First-principles data

## Al₄NAs₃ (space group Amm2), (001) biaxial strain, ε = +1%
optB86b-vdW results
remark: doubtful: the average over energy may be far from the value at the Fermi level itself, and can even change the other way
density of states N(E) averaged over approximately EF ± 0.2 eV: 0.112 states/eV per atom